Simulation summary

TiMo (Cmmm) by LDA (remark: without LO-TO splitting) => maximum zone-center phonon frequency (no LO-TO splitting) 244 cm-1
HfV (P-6m2) by LAK => net magnetic moment μ 0.68 Bohr magnetons per atom